crystal & case & functional & remark & result \\
\hline
amorphous oxide of In and Zn in the atomic ratio 2:1 & O atom (neighbours In at 2.00 Å (which has 4 O), In at 2.12 Å (6 O), In at 2.16 Å (6 O); 2.0 Å from the defect) at an O vacancy (charge +2; the missing O was bonded to 3 In and 1 Zn; nearest metals In at 2.0 Å, Zn at 2.4 Å, In at 2.5 Å, In at 2.6 Å and Zn at 3.2 Å), 1 eV broadening, energy scale calibrated to ZnO's measured peak & r²SCAN with half a core hole & such values missed their lab check; a learned potential made the glass & oxygen K-edge photoabsorption onset (defined by σ reaching 0.25 Mb) 530.86 eV; centroid energy of the O K-edge absorption spectrum between 528 and 548 eV 538.26 eV; location of the 1st of 4 maxima in the O K-edge absorption cross-section 533.8 eV; absorption peak position E$_{peak}$ at the O K edge (peak 2 of 4) 536.3 eV; oxygen K-edge NEXAFS peak position (3rd peak out of 4) 538.7 eV; O K-edge XAS peak position (4th of 4 peaks) 546.0 eV \\
amorphous In-Ga-Zn oxide (In:Ga:Zn = 1:1:2) & O atom (neighbours Zn at 1.90 Å (which has 4 O), Zn at 2.04 Å (4 O), In at 2.14 Å (5 O), In at 2.39 Å (6 O)), defect-free, quenched sample 8, 1 eV broadening, energy scale calibrated to ZnO's measured peak & LAK with a full core hole on r²SCAN geometries & such values missed their lab check; a learned potential made the glass & oxygen K-edge photoabsorption onset (defined by σ reaching 0.25 Mb) 531.58 eV; centroid energy of the O K-edge absorption spectrum between 528 and 548 eV 538.35 eV; location of the 1st of 4 maxima in the O K-edge absorption cross-section 533.5 eV; absorption peak position E$_{peak}$ at the O K edge (peak 2 of 4) 537.0 eV; oxygen K-edge NEXAFS peak position (3rd peak out of 4) 539.6 eV; O K-edge XAS peak position (4th of 4 peaks) 541.8 eV \\
amorphous oxide of In and Zn in the atomic ratio 1:2 & O atom (neighbours In at 2.07 Å (which has 5 O), In at 2.16 Å (5 O), In at 2.19 Å (6 O)), defect-free, quenched sample 6, 1 eV broadening, energy scale calibrated to ZnO's measured peak & LAK with a full core hole on r²SCAN geometries & such values missed their lab check; a learned potential made the glass & oxygen K-edge photoabsorption onset (defined by σ reaching 0.25 Mb) 530.92 eV; centroid energy of the O K-edge absorption spectrum between 528 and 548 eV 538.32 eV; location of the 1st of 2 maxima in the O K-edge absorption cross-section 532.4 eV; absorption peak position E$_{peak}$ at the O K edge (peak 2 of 2) 538.6 eV \\
amorphous oxide of In and Zn in the atomic ratio 1:5 & O atom (neighbours Zn at 1.92 Å (which has 4 O), Zn at 1.94 Å (4 O), Zn at 2.04 Å (4 O), Zn at 2.11 Å (5 O)), defect-free, quenched sample 5, 1 eV broadening, energy scale calibrated to ZnO's measured peak & r²SCAN with half a core hole & such values missed their lab check; a learned potential made the glass & oxygen K-edge photoabsorption onset (defined by σ reaching 0.25 Mb) 531.90 eV; centroid energy of the O K-edge absorption spectrum between 528 and 548 eV 538.84 eV; location of the 1st of 3 maxima in the O K-edge absorption cross-section 534.2 eV; absorption peak position E$_{peak}$ at the O K edge (peak 2 of 3) 537.0 eV; oxygen K-edge NEXAFS peak position (3rd peak out of 3) 545.3 eV \\
a-In–Ga–Zn–O with cation ratio In:Ga:Zn = 2:3:1 & O atom (neighbours Ga at 1.86 Å (which has 4 O), In at 2.12 Å (6 O), In at 2.30 Å (6 O), Zn at 2.39 Å (5 O)), defect-free, quenched sample 4, 1 eV broadening, energy scale calibrated to ZnO's measured peak & r²SCAN with a full core hole & such values missed their lab check; a learned potential made the glass & oxygen K-edge photoabsorption onset (defined by σ reaching 0.25 Mb) 531.98 eV; centroid energy of the O K-edge absorption spectrum between 528 and 548 eV 538.31 eV; location of the 1st of 4 maxima in the O K-edge absorption cross-section 533.4 eV; absorption peak position E$_{peak}$ at the O K edge (peak 2 of 4) 535.5 eV; oxygen K-edge NEXAFS peak position (3rd peak out of 4) 538.0 eV; O K-edge XAS peak position (4th of 4 peaks) 543.8 eV \\
amorphous In-Ga-Zn oxide (In:Ga:Zn = 1:4:1) & O atom (neighbours Zn at 1.95 Å (which has 5 O), Zn at 1.97 Å (4 O), Zn at 2.09 Å (4 O), In at 2.12 Å (5 O)), defect-free, quenched sample 4, 1 eV broadening, energy scale calibrated to ZnO's measured peak & LAK with a full core hole on r²SCAN geometries & such values missed their lab check; a learned potential made the glass & oxygen K-edge photoabsorption onset (defined by σ reaching 0.25 Mb) 531.82 eV; centroid energy of the O K-edge absorption spectrum between 528 and 548 eV 538.74 eV; location of the 1st of 4 maxima in the O K-edge absorption cross-section 533.7 eV; absorption peak position E$_{peak}$ at the O K edge (peak 2 of 4) 537.7 eV; oxygen K-edge NEXAFS peak position (3rd peak out of 4) 540.8 eV; O K-edge XAS peak position (4th of 4 peaks) 542.8 eV \\
amorphous oxide of In and Ga in the atomic ratio 1:2 & O atom (of a hydroxyl; neighbours Ga at 2.00 Å (which has 5 O), In at 2.19 Å (5 O), In at 2.40 Å (6 O); H at 0.986 Å; 0.99 Å from the defect) at interstitial H (charge +1; as a hydroxyl; nearest metals Ga at 2.5 Å, In at 2.6 Å, Ga at 2.6 Å, In at 2.7 Å and In at 2.9 Å), 1 eV broadening, energy scale calibrated to ZnO's measured peak & r²SCAN with half a core hole & such values missed their lab check; a learned potential made the glass & oxygen K-edge photoabsorption onset (defined by σ reaching 0.25 Mb) 533.62 eV; centroid energy of the O K-edge absorption spectrum between 528 and 548 eV 540.10 eV; location of the 1st of 2 maxima in the O K-edge absorption cross-section 535.0 eV; absorption peak position E$_{peak}$ at the O K edge (peak 2 of 2) 540.4 eV \\
amorphous oxide of In and Ga in the atomic ratio 2:1 & O atom (neighbours In at 2.05 Å (which has 6 O), In at 2.08 Å (6 O), In at 2.15 Å (6 O)), defect-free, quenched sample 6, 1 eV broadening, energy scale calibrated to ZnO's measured peak & LAK with a full core hole on r²SCAN geometries & such values missed their lab check; a learned potential made the glass & oxygen K-edge photoabsorption onset (defined by σ reaching 0.25 Mb) 531.54 eV; centroid energy of the O K-edge absorption spectrum between 528 and 548 eV 538.18 eV; location of the 1st of 3 maxima in the O K-edge absorption cross-section 533.5 eV; absorption peak position E$_{peak}$ at the O K edge (peak 2 of 3) 536.4 eV; oxygen K-edge NEXAFS peak position (3rd peak out of 3) 538.3 eV \\
a-In–Ga–Zn–O with cation ratio In:Ga:Zn = 3:1:1 & O atom (neighbours Ga at 2.09 Å (which has 5 O), In at 2.18 Å (5 O), In at 2.18 Å (6 O), Zn at 2.29 Å (4 O), In at 2.29 Å (6 O)), defect-free, quenched sample 7, 1 eV broadening, energy scale calibrated to ZnO's measured peak & r²SCAN with a full core hole & such values missed their lab check; a learned potential made the glass & oxygen K-edge photoabsorption onset (defined by σ reaching 0.25 Mb) 532.08 eV; centroid energy of the O K-edge absorption spectrum between 528 and 548 eV 538.53 eV; location of the 1st of 4 maxima in the O K-edge absorption cross-section 534.5 eV; absorption peak position E$_{peak}$ at the O K edge (peak 2 of 4) 537.8 eV; oxygen K-edge NEXAFS peak position (3rd peak out of 4) 540.3 eV; O K-edge XAS peak position (4th of 4 peaks) 544.2 eV \\
a-In–Ga–Zn–O with cation ratio In:Ga:Zn = 4:1:1 & O atom (neighbours In at 2.16 Å (which has 6 O), In at 2.16 Å (6 O), In at 2.23 Å (6 O), In at 2.24 Å (6 O)), defect-free, quenched sample 7, 1 eV broadening, energy scale calibrated to ZnO's measured peak & r²SCAN with half a core hole & such values missed their lab check; a learned potential made the glass & oxygen K-edge photoabsorption onset (defined by σ reaching 0.25 Mb) 531.59 eV; centroid energy of the O K-edge absorption spectrum between 528 and 548 eV 538.23 eV; location of the 1st of 2 maxima in the O K-edge absorption cross-section 533.6 eV; absorption peak position E$_{peak}$ at the O K edge (peak 2 of 2) 538.9 eV \\
amorphous In-Ga-Zn oxide (In:Ga:Zn = 1:1:4) & O atom (neighbours Ga at 1.90 Å (which has 4 O), Ga at 1.91 Å (4 O), Zn at 1.95 Å (4 O), Zn at 2.27 Å (4 O); 1.59 Å from the defect) at an O vacancy (charge +2; the missing O was bonded to 1 In, 1 Ga and 2 Zn; nearest metals Zn at 2.1 Å, Zn at 2.3 Å, Ga at 2.3 Å, In at 2.6 Å and Ga at 2.9 Å), 1 eV broadening, energy scale calibrated to ZnO's measured peak & r²SCAN with half a core hole & such values missed their lab check; a learned potential made the glass & oxygen K-edge photoabsorption onset (defined by σ reaching 0.25 Mb) 532.86 eV; centroid energy of the O K-edge absorption spectrum between 528 and 548 eV 539.05 eV; location of the 1st of 3 maxima in the O K-edge absorption cross-section 536.3 eV; absorption peak position E$_{peak}$ at the O K edge (peak 2 of 3) 537.7 eV; oxygen K-edge NEXAFS peak position (3rd peak out of 3) 544.5 eV \\
a-In–Ga–Zn–O with cation ratio In:Ga:Zn = 2:1:3 & O atom (neighbours Zn at 2.05 Å (which has 4 O), Zn at 2.06 Å (4 O), In at 2.14 Å (6 O), In at 2.16 Å (6 O)), defect-free, quenched sample 4, 1 eV broadening, energy scale calibrated to ZnO's measured peak & LAK with a full core hole on r²SCAN geometries & such values missed their lab check; a learned potential made the glass & oxygen K-edge photoabsorption onset (defined by σ reaching 0.25 Mb) 531.88 eV; centroid energy of the O K-edge absorption spectrum between 528 and 548 eV 538.30 eV; location of the 1st of 3 maxima in the O K-edge absorption cross-section 533.8 eV; absorption peak position E$_{peak}$ at the O K edge (peak 2 of 3) 537.6 eV; oxygen K-edge NEXAFS peak position (3rd peak out of 3) 541.4 eV \\
amorphous oxide of In and Ga in the atomic ratio 3:1 & O atom (neighbours In at 2.05 Å (which has 5 O), In at 2.11 Å (6 O), In at 2.12 Å (5 O)), defect-free, quenched sample 8, 1 eV broadening, energy scale calibrated to ZnO's measured peak & LAK with a full core hole on r²SCAN geometries & such values missed their lab check; a learned potential made the glass & oxygen K-edge photoabsorption onset (defined by σ reaching 0.25 Mb) 531.24 eV; centroid energy of the O K-edge absorption spectrum between 528 and 548 eV 538.34 eV; location of the 1st of 5 maxima in the O K-edge absorption cross-section 532.9 eV; absorption peak position E$_{peak}$ at the O K edge (peak 2 of 5) 535.6 eV; oxygen K-edge NEXAFS peak position (3rd peak out of 5) 539.3 eV; O K-edge XAS peak position (4th of 5 peaks) 541.5 eV \\
amorphous oxide of Ga and Zn in the atomic ratio 2:1 & O atom (neighbours Ga at 1.83 Å (which has 4 O), Ga at 1.88 Å (4 O), Zn at 2.06 Å (4 O); 2.06 Å from the defect) at an O vacancy (charge +2; the missing O was bonded to 3 Ga; nearest metals Ga at 2.1 Å, Ga at 2.1 Å, Ga at 2.6 Å, Ga at 2.8 Å and Zn at 2.9 Å), 1 eV broadening, energy scale calibrated to ZnO's measured peak & LAK with a full core hole on r²SCAN geometries & such values missed their lab check; a learned potential made the glass & oxygen K-edge photoabsorption onset (defined by σ reaching 0.25 Mb) 532.38 eV; centroid energy of the O K-edge absorption spectrum between 528 and 548 eV 538.36 eV; location of the 1st of 2 maxima in the O K-edge absorption cross-section 534.1 eV; absorption peak position E$_{peak}$ at the O K edge (peak 2 of 2) 537.4 eV \\
amorphous In-Ga-Zn oxide (In:Ga:Zn = 1:3:2) & O atom (neighbours Ga at 1.90 Å (which has 4 O), Zn at 2.10 Å (4 O), In at 2.22 Å (5 O), In at 2.26 Å (6 O); 2.76 Å from the defect) at an O vacancy (charge +2; the missing O was bonded to 2 In, 1 Ga and 1 Zn; nearest metals Zn at 2.2 Å, In at 2.3 Å, In at 2.3 Å, Ga at 2.9 Å and Ga at 3.2 Å), 1 eV broadening, energy scale calibrated to ZnO's measured peak & LAK with a full core hole on r²SCAN geometries & such values missed their lab check; a learned potential made the glass & oxygen K-edge photoabsorption onset (defined by σ reaching 0.25 Mb) 531.65 eV; centroid energy of the O K-edge absorption spectrum between 528 and 548 eV 538.33 eV; location of the 1st of 3 maxima in the O K-edge absorption cross-section 534.6 eV; absorption peak position E$_{peak}$ at the O K edge (peak 2 of 3) 538.8 eV; oxygen K-edge NEXAFS peak position (3rd peak out of 3) 541.8 eV \\
amorphous oxide of In and Ga in the atomic ratio 1:1 & O atom (of a hydroxyl; neighbours In at 2.11 Å (which has 5 O), In at 2.12 Å (6 O); H at 0.973 Å; 0.97 Å from the defect) at interstitial H (charge +1; as a hydroxyl; nearest metals In at 2.7 Å, In at 2.7 Å, In at 2.8 Å, Ga at 3.0 Å and Ga at 3.4 Å), 1 eV broadening, energy scale calibrated to ZnO's measured peak & r²SCAN with half a core hole & such values missed their lab check; a learned potential made the glass & oxygen K-edge photoabsorption onset (defined by σ reaching 0.25 Mb) 533.18 eV; centroid energy of the O K-edge absorption spectrum between 528 and 548 eV 540.13 eV; location of the 1st of 2 maxima in the O K-edge absorption cross-section 534.5 eV; absorption peak position E$_{peak}$ at the O K edge (peak 2 of 2) 540.2 eV \\
a-In–Ga–Zn–O with cation ratio In:Ga:Zn = 2:1:1 & O atom (neighbours In at 2.05 Å (which has 5 O), In at 2.09 Å (6 O), In at 2.19 Å (6 O); 2.94 Å from the defect) at an O vacancy (charge 0; the missing O was bonded to 1 In, 2 Ga and 1 Zn; nearest metals Ga at 1.6 Å, Ga at 1.6 Å, In at 2.2 Å, Zn at 2.4 Å and In at 3.7 Å), 1 eV broadening, energy scale calibrated to ZnO's measured peak & r²SCAN with a full core hole & such values missed their lab check; a learned potential made the glass & oxygen K-edge photoabsorption onset (defined by σ reaching 0.25 Mb) 530.92 eV; centroid energy of the O K-edge absorption spectrum between 528 and 548 eV 538.14 eV; location of the 1st of 2 maxima in the O K-edge absorption cross-section 533.1 eV; absorption peak position E$_{peak}$ at the O K edge (peak 2 of 2) 538.3 eV \\
a-InGaZnO$_{4}$ (cooling rate 270 K/ps) & O atom (neighbours Ga at 1.84 Å (which has 4 O), Zn at 1.94 Å (4 O), Zn at 1.97 Å (4 O), In at 2.52 Å (6 O)), defect-free, quenched sample 5, 1 eV broadening, energy scale calibrated to ZnO's measured peak & r²SCAN with a full core hole & such values missed their lab check; a learned potential made the glass & oxygen K-edge photoabsorption onset (defined by σ reaching 0.25 Mb) 532.55 eV; centroid energy of the O K-edge absorption spectrum between 528 and 548 eV 538.37 eV; location of the 1st of 2 maxima in the O K-edge absorption cross-section 535.0 eV; absorption peak position E$_{peak}$ at the O K edge (peak 2 of 2) 545.2 eV \\
amorphous oxide of Ga and Zn in the atomic ratio 1:5 & O atom (of those within 4 Å) whose 1s level changes most at an O vacancy (charge 0) & r²SCAN with half a core hole & such values missed their lab check; a learned potential made the glass; some sites include a lasting rearrangement of the glass & onset energy E$_{onset}$ of the O K absorption edge at 0.25 Mb (average of the 3 sites with a first coordination shell of 3 Zn, 1 eV broadening, calibrated against the measured ZnO peak) 531.36 eV; onset energy E$_{onset}$ of the O K absorption edge at 0.25 Mb (average of the 9 sites with a first coordination shell of 4 Zn, 1 eV broadening, calibrated against the measured ZnO peak) 531.57 eV; spectral center of mass of the oxygen K-edge XAS within 528–548 eV, after 1 eV broadening and alignment to the measured ZnO peak, mean over 28 sites 538.93 eV; centre of gravity of the oxygen K-edge X-ray absorption from 528 to 548 eV, with 1 eV broadening and the energy scale set by the measured ZnO peak, smallest of 28 site values 538.59 eV; centre of gravity of the oxygen K-edge X-ray absorption from 528 to 548 eV, with 1 eV broadening and the energy scale set by the measured ZnO peak, largest of 28 site values 539.25 eV; dispersion (1 s.d.) of oxygen K-edge X-ray absorption centroids across 28 sites 0.16 eV \\
amorphous In-Zn oxide (In:Zn = 5:1) & O atom (neighbours In at 2.18 Å (which has 6 O), In at 2.18 Å (6 O), In at 2.39 Å (6 O), In at 2.50 Å (6 O)), defect-free, quenched sample 2, 1 eV broadening, energy scale calibrated to ZnO's measured peak & r²SCAN with half a core hole & such values missed their lab check; a learned potential made the glass & oxygen K-edge photoabsorption onset (defined by σ reaching 0.25 Mb) 531.03 eV; centroid energy of the O K-edge absorption spectrum between 528 and 548 eV 537.62 eV; location of the 1st of 3 maxima in the O K-edge absorption cross-section 533.5 eV; absorption peak position E$_{peak}$ at the O K edge (peak 2 of 3) 536.1 eV; oxygen K-edge NEXAFS peak position (3rd peak out of 3) 539.1 eV \\
a-In–Ga–Zn–O with cation ratio In:Ga:Zn = 5:1:6 & mean spectrum of 8 random O atoms, defect-free, quenched sample 7, 1 eV broadening, energy scale calibrated to ZnO's measured peak & LAK with a full core hole on r²SCAN geometries & such values missed their lab check; a learned potential made the glass & oxygen K-edge photoabsorption onset (defined by σ reaching 0.25 Mb) 531.57 eV; centroid energy of the O K-edge absorption spectrum between 528 and 548 eV 538.32 eV; location of the 1st of 2 maxima in the O K-edge absorption cross-section 533.7 eV; absorption peak position E$_{peak}$ at the O K edge (peak 2 of 2) 537.9 eV \\
a-In–Ga–Zn–O with cation ratio In:Ga:Zn = 3:1:2 & O atom (of those within 4 Å) whose 1s level changes most at an O vacancy (charge +2) & r²SCAN with half a core hole & such values missed their lab check; a learned potential made the glass; some sites aren't minima in HSE06; some sites include a lasting rearrangement of the glass & mean of 29 site-resolved O K-edge NEXAFS onsets (threshold of 0.25 Mb, spectra broadened by 1 eV and calibrated to the experimental peak of ZnO) 531.55 eV; minimum O K-edge absorption onset over 29 sites (cross-section threshold 0.25 Mb, 1 eV broadening, calibrated to the measured ZnO peak) 530.35 eV; 29-site maximum of the O K-shell photoabsorption threshold E$_{th}$ (0.25 Mb crossing, 1 eV smearing, calibrated to the experimental ZnO peak position) 532.66 eV; 1σ scatter of the O K-edge XAS onset over 29 sites 0.56 eV; site-averaged O K-edge XANES onset energy (6 sites with 2 In, 1 Ga, and 1 Zn nearest neighbors, 0.25 Mb cross-section criterion, 1 eV broadening, energy scale aligned with the measured ZnO peak) 531.81 eV; mean O K-edge absorption threshold energy over the 5 sites coordinated to 2 In and 2 Zn (defined at 0.25 Mb, 1 eV broadening, energy axis calibrated on the measured ZnO peak) 531.24 eV \\
a-In–Ga–Zn–O with cation ratio In:Ga:Zn = 1:3:6 & O atom (neighbours Zn at 1.89 Å (which has 3 O), Zn at 1.99 Å (5 O), Zn at 2.00 Å (4 O), In at 2.23 Å (5 O)), defect-free, quenched sample 5, 1 eV broadening, energy scale calibrated to ZnO's measured peak & r²SCAN with half a core hole & such values missed their lab check; a learned potential made the glass & oxygen K-edge photoabsorption onset (defined by σ reaching 0.25 Mb) 531.66 eV; centroid energy of the O K-edge absorption spectrum between 528 and 548 eV 538.72 eV; location of the 1st of 3 maxima in the O K-edge absorption cross-section 533.2 eV; absorption peak position E$_{peak}$ at the O K edge (peak 2 of 3) 535.5 eV; oxygen K-edge NEXAFS peak position (3rd peak out of 3) 538.4 eV \\
amorphous In-Zn oxide (In:Zn = 1:1) & O atom (neighbours Zn at 1.90 Å (which has 4 O), Zn at 1.91 Å (4 O), Zn at 1.94 Å (4 O), Zn at 2.36 Å (5 O)), defect-free, quenched sample 5, 1 eV broadening, energy scale calibrated to ZnO's measured peak & r²SCAN with half a core hole & such values missed their lab check; a learned potential made the glass & oxygen K-edge photoabsorption onset (defined by σ reaching 0.25 Mb) 531.96 eV; centroid energy of the O K-edge absorption spectrum between 528 and 548 eV 538.98 eV; location of the 1st of 4 maxima in the O K-edge absorption cross-section 534.8 eV; absorption peak position E$_{peak}$ at the O K edge (peak 2 of 4) 538.3 eV; oxygen K-edge NEXAFS peak position (3rd peak out of 4) 540.9 eV; O K-edge XAS peak position (4th of 4 peaks) 544.5 eV \\
amorphous In-Zn oxide (In:Zn = 1:3) & mean spectrum of 8 random O atoms, defect-free, quenched sample 6, 1 eV broadening, energy scale calibrated to ZnO's measured peak & r²SCAN with a full core hole & such values missed their lab check; a learned potential made the glass & oxygen K-edge photoabsorption onset (defined by σ reaching 0.25 Mb) 531.74 eV; centroid energy of the O K-edge absorption spectrum between 528 and 548 eV 538.38 eV; photon energy at the only peak of the oxygen K-edge X-ray absorption spectrum 534.1 eV \\
amorphous oxide of In and Ga in the atomic ratio 1:5 & O atom (neighbours Ga at 1.86 Å (which has 4 O), Ga at 2.03 Å (5 O), Ga at 2.13 Å (5 O), Ga at 2.17 Å (5 O)), defect-free, quenched sample 1, 1 eV broadening, energy scale calibrated to ZnO's measured peak & r²SCAN with a full core hole & such values missed their lab check; a learned potential made the glass & oxygen K-edge photoabsorption onset (defined by σ reaching 0.25 Mb) 532.81 eV; centroid energy of the O K-edge absorption spectrum between 528 and 548 eV 538.72 eV; location of the 1st of 4 maxima in the O K-edge absorption cross-section 534.5 eV; absorption peak position E$_{peak}$ at the O K edge (peak 2 of 4) 538.3 eV; oxygen K-edge NEXAFS peak position (3rd peak out of 4) 540.8 eV; O K-edge XAS peak position (4th of 4 peaks) 546.0 eV \\
a-In–Ga–Zn–O with cation ratio In:Ga:Zn = 3:2:1 & O atom (neighbours Ga at 2.07 Å (which has 5 O), In at 2.13 Å (6 O), In at 2.16 Å (6 O), In at 2.27 Å (6 O)), defect-free, quenched sample 7, 1 eV broadening, energy scale calibrated to ZnO's measured peak & LAK with a full core hole on r²SCAN geometries & such values missed their lab check; a learned potential made the glass & oxygen K-edge photoabsorption onset (defined by σ reaching 0.25 Mb) 531.87 eV; centroid energy of the O K-edge absorption spectrum between 528 and 548 eV 538.47 eV; location of the 1st of 2 maxima in the O K-edge absorption cross-section 533.9 eV; absorption peak position E$_{peak}$ at the O K edge (peak 2 of 2) 538.3 eV \\
a-In–Ga–Zn–O with cation ratio In:Ga:Zn = 2:1:2 & O atom (neighbours Zn at 2.04 Å (which has 5 O), Zn at 2.04 Å (5 O), In at 2.11 Å (5 O), In at 2.13 Å (6 O)), defect-free, quenched sample 5, 1 eV broadening, energy scale calibrated to ZnO's measured peak & r²SCAN with a full core hole & such values missed their lab check; a learned potential made the glass & oxygen K-edge photoabsorption onset (defined by σ reaching 0.25 Mb) 531.81 eV; centroid energy of the O K-edge absorption spectrum between 528 and 548 eV 538.41 eV; location of the 1st of 4 maxima in the O K-edge absorption cross-section 533.3 eV; absorption peak position E$_{peak}$ at the O K edge (peak 2 of 4) 535.7 eV; oxygen K-edge NEXAFS peak position (3rd peak out of 4) 540.3 eV; O K-edge XAS peak position (4th of 4 peaks) 543.3 eV \\
amorphous Ga2O3 & O atom (neighbours Ga at 1.84 Å (which has 4 O), Ga at 1.92 Å (4 O), Ga at 1.95 Å (4 O)), defect-free, quenched sample 7, rearranged to a lower form, 1 eV broadening, energy scale calibrated to ZnO's measured peak & LAK with a full core hole on r²SCAN geometries & such values missed their lab check; a learned potential made the glass & oxygen K-edge photoabsorption onset (defined by σ reaching 0.25 Mb) 533.07 eV; centroid energy of the O K-edge absorption spectrum between 528 and 548 eV 538.78 eV; location of the 1st of 2 maxima in the O K-edge absorption cross-section 534.3 eV; absorption peak position E$_{peak}$ at the O K edge (peak 2 of 2) 542.0 eV \\
a-In–Ga–Zn–O with cation ratio In:Ga:Zn = 2:2:1 & O atom (of a hydroxyl; neighbours Zn at 2.04 Å (which has 5 O), In at 2.23 Å (6 O), In at 2.38 Å (7 O); H at 0.970 Å; 0.97 Å from the defect) at interstitial H (charge +1; as a hydroxyl; nearest metals In at 2.5 Å, In at 2.7 Å, In at 2.7 Å, In at 2.7 Å and Zn at 2.7 Å), 1 eV broadening, energy scale calibrated to ZnO's measured peak & LAK with a full core hole on r²SCAN geometries & such values missed their lab check; a learned potential made the glass; includes a lasting rearrangement of the glass & oxygen K-edge photoabsorption onset (defined by σ reaching 0.25 Mb) 533.54 eV; centroid energy of the O K-edge absorption spectrum between 528 and 548 eV 539.49 eV; location of the 1st of 2 maxima in the O K-edge absorption cross-section 536.7 eV; absorption peak position E$_{peak}$ at the O K edge (peak 2 of 2) 541.5 eV \\
amorphous Ga-Zn oxide (Ga:Zn = 1:1) & O atom (neighbours Ga at 1.87 Å (which has 5 O), Zn at 1.94 Å (4 O), Ga at 2.07 Å (5 O), Zn at 2.21 Å (5 O)), defect-free, quenched sample 8, 1 eV broadening, energy scale calibrated to ZnO's measured peak & r²SCAN with half a core hole & such values missed their lab check; a learned potential made the glass & oxygen K-edge photoabsorption onset (defined by σ reaching 0.25 Mb) 532.30 eV; centroid energy of the O K-edge absorption spectrum between 528 and 548 eV 539.48 eV; location of the 1st of 4 maxima in the O K-edge absorption cross-section 534.5 eV; absorption peak position E$_{peak}$ at the O K edge (peak 2 of 4) 539.3 eV; oxygen K-edge NEXAFS peak position (3rd peak out of 4) 541.7 eV; O K-edge XAS peak position (4th of 4 peaks) 546.3 eV \\